Computed values

LAK on r2SCAN geometries predicts that a Zn atom (bonded to 4 O at 1.95 to 2.02 Å) in amorphous gallium-zinc oxide (1:5 Ga:Zn) (undefected host, quenched structure no. 4) (remark: such values missed their lab check; a learned potential made the glass) has a nuclear quadrupole coupling constant C_Q of ⁶⁷Zn of 16.4 MHz.

r2SCAN+rVV10//rev-vdW-DF2 predicts that H2O* dissociation to OH* + H* on N(CH3)2/Mo(110) with 4.5 N(CH3)2 species/nm² (simulation cell of 1.12 nm² in the surface plane) (remark: the same calculation in rev-vdW-DF2 missed its lab check on clean surfaces' barriers; the layer rearranges into a higher form than its reference, and a lower one may exist) has an activation energy (Ea) relative to the adsorbed reactant state of 0.41 eV and a reverse reaction barrier with respect to separately adsorbed products of 2.13 eV.

r2SCAN on HSE06 geometries gives the complex formed by a Ge atom occupying a Zr lattice site and an Al atom occupying a Zr lattice site in monoclinic zirconium oxide [P21/c, monoclinic] (spin-1/2 center with charge 0 and roughly C1 symmetry) (remark: a lower, rearranged state exists) a total spin population on the Al atoms of -0.01 electrons, a total spin population on the Ge atoms of -0.01 electrons, a total spin population on the O atoms of 1.03 electrons and a total spin population on the Zr atoms of -0.01 electrons.

r2SCAN ΔSCF on r2SCAN+rVV10 geometries predicts that a C atom (bonded to 3 H and C) of intact adsorbed EtSH on bare (10-10) facet of hexagonal wurtzite ZnO (0.75 nm⁻² coverage) (remark: not checked against measurements; at best metastable, as a reacted form is lower) has a C 1s BE shift referenced to C with 3 H and one C as bonded neighbours in ethanethiol vapour of -0.18 eV, an initial-state part of the C 1s shift (relative to C bonded to 3 H and C in gaseous EtSH) of 1.15 eV and a final-state (screening) part of the C 1s shift (relative to C bonded to 3 H and C in gaseous EtSH) of -1.33 eV.

r²SCAN gives vacancy-mediated Os diffusion in ruthenium aluminide (RuAl) [Pm-3m, cubic] (on the Ru sublattice, in a pair with one Ru vacancy) a net Bader charge of the Os atom in the transition state of -1.99 e, a m_Os at the TS of 0 μB, a defect relaxation volume in the saddle-point configuration of 2.1 Å^3 and a shortest Os-Al interatomic distance at the saddle point of 2.40 Å.

r²SCAN gives the (101) surface of TiAl3 [I4/mmm] (D022 structure, 17.4 Å slab, relaxed in the 1×1 cell, cut between atomic planes 0.87 Å apart, with Al outermost on both sides, on one of the slab's two faces, for the Ti atom 0.77 Å below the outermost atom) (remark: r2SCAN probably overstates the clean faces' magnetism) a vertical shift from the bulk lattice site (positive towards the vacuum) of 0.04 Å, a displacement parallel to the surface from the ideal bulk site of 0.01 Å, a Bader charge of 0.87 e, a closest Ti-Al contact of 2.713 Å and an atomic moment μat of 0.75 μB.

PBEsol on r2SCAN geometries gives vacancy-mediated Be diffusion in zirconium disilicide (ZrSi2) [Cmcm, orthorhombic] (Si-site substitution with a V_Si partner, c < a < b setting, rich conditions bounded by elemental references or zero vacancy formation energy, other phases neglected) (remark: the same calculation in r2SCAN missed its lab check; diffusion in real samples may be far faster) an activation energy for diffusion including vacancy formation in the zirconium-rich limit of 1.56 eV and an activation energy for diffusion including vacancy formation in the silicon-rich limit of 2.70 eV.

HISS predicts that a Ti atom occupying a Hf lattice site in hafnon (hafnium orthosilicate) (spin magnetic moments of 1 and 0 μB in charge states +1 and 0, respectively) (remark: such values missed their lab check) has an accepting-mode phonon energy ħΩ for charge state +1, along the +1/0 configuration coordinate of 33 meV, a Franck–Condon energy EFC in final charge state 0, from the ground-state geometry of initial charge state +1 of 1.73 eV, a Huang–Rhys factor S for relaxation in charge state 0 from the geometry of charge state +1 of 44, an accepting-mode phonon energy ħΩ for charge state 0, along the +1/0 configuration coordinate of 35 meV and an emission FWHM at 0 K for electron capture in charge state +1 of 0.62 eV.

r2SCAN+rVV10 predicts that the reaction O-AlMe2* + glycol → O-AlMe(OCH2CH2OH)* + CH4 (co-reactant's ligand exchange; following O-H* + AlMe3 → O-AlMe2* + CH4; the grafted Al is bonded to one O and one OH of the surface) on α-cristobalite SiO2(101) with a single-silanol density of 4.9 nm⁻² (periodic cell with a 1.63 nm² cross section) (remark: includes a rearrangement of the surface) has a zero-point vibrational energy (ZPVE) correction to the adsorption energy prior to reaction of -0.01 eV.

HSE predicts that oxygen vacancy (V_O) in the vicinity of the GeO2/Ge(001) interface (1.9 Å into the amorphous GeO2 from interface 1, total charge 0, reaction: Ge-Ge + HF → Ge-F + H-Ge) (remark: one path at one site in one model; not checked against measurements) has an initial-state energy, EIS, with the lone neutral site and HF in the gas phase as the energy zero of -0.13 eV and an apparent reaction barrier measured from the isolated neutral site and gaseous HF of 1.75 eV.

PBEsol ΔSCF on r2SCAN+rVV10 geometries gives a Ga atom (bonded to 3 Br, and to O of the surface) of intact adsorbed GaBr3 on surface-hydroxylated (0001) α-Al2O3 (areal density of bridging OH = 15.3 nm⁻²) (0.73 nm⁻² coverage) (remark: not checked against measurements) a Ga 2p3/2 CLS relative to Ga coordinated to 3 Br in an isolated GaBr3 molecule of -2.65 eV.

PBEsol ΔSCF on r2SCAN+rVV10 geometries gives a surface Hf atom (bonded to 4 O and 2 F, and to O of the adsorbate; 1.0 Å below the adsorbate-free surface's top heavy atom) beside intact adsorbed acetylacetone (enol) on monoclinic HfO2 with a fluorinated (001) face carrying bridging fluorine at an areal density of 7.6 nm⁻² (0.95 nm⁻² coverage) (remark: its lab check passed, but had no case like this; one of several forms of this termination; the surface is metastable, as it has a lower form; its calibration, in a metal, may not carry over; less sure for a transition metal in a compound) a Hf 4f7/2 binding energy (referenced to the vacuum level of the adsorbate-free surface, calibrated to one measured line) of 22.27 eV.

r2SCAN+rVV10//rev-vdW-DF2 gives adsorbed Si2H6 on Si/Ti-terminated Ti5Si3(0001) (remark: the same calculation in rev-vdW-DF2 missed its lab check; run without spin, with rev-vdW-DF2's change with spin added; the program warned about an electronic state) a chemisorption or physisorption energy (negative if bound) of -2.66 eV and a formation energy relative to SiH4(g) and H2(g) of -2.54 eV.

RPBE predicts that one adsorbed zirconium atom at a step with a triangular microfacet (B type) on the (111) surface of aluminum (remark: the same calculation in r2SCAN+rVV10 missed its lab check on barriers; the adatom is metastable, as it's lower once it enters or rearranges the surface) has an activation energy for adatom hopping on the upper terrace of 0.189 eV, an Ea for hopping along the step foot of 0.164 eV, an energy barrier for an adatom at the upper step edge to hop down to the lower terrace of 0.838 eV, a ΔEES for the hopping mechanism, ETS(descent) − ETS(terrace) of 0.822 eV, a step-down diffusion barrier via atomic exchange, relative to the upper-edge site of 0.007 eV and a step-edge (Ehrlich–Schwoebel) barrier for interlayer exchange, descent saddle minus terrace saddle of -0.009 eV.

DD-r2SCAN predicts that the complex formed by an In-site vacancy and a Sn atom occupying an In lattice site in bixbyite indium sesquioxide [Ia-3, cubic] (first In site 6-coordinate by O, mean 2.18 Å, second In site 6-coordinate by O, mean 2.19 Å, spin-only moments 1 μB (charge +1) and 0 μB (charge 0)) (remark: one charge is never the lowest (negative U)) has a (+1/0) CTL above the VBM of 2.35 eV and a (+1/0) CTL below the CBM of 1.16 eV.

ωB97M-V//r2SCAN+rVV10 gives EtOH adsorbed on GaN(0001), with H on three in four of the top Ga atoms (coverage 0.95 per nm², intact) (remark: not checked against measurements; the slab has an unscreened polarization field) an E_slab+ads − E_slab − E_ads,free of -1.65 eV.